DFT results

Crystal & Space group & Method & Result \\
\hline
LaScS₃ & Pnma & r2SCAN+rVV10 & heat of formation -2.42 eV per atom \\
LuSe₂S & Cmcm & vdW-DF3-opt2 & exfoliation energy normalised by in-plane area 24.8 meV/Å^2 \\
Li2BeO2 & P-3m1 & DFT-HSE06 & calculated minimum vertical gap between the valence and conduction bands 7.17 eV \\
CsCuI₄ & Cm & r2SCAN+rVV10 & net magnetic moment μ 0.00 μ_B/atom \\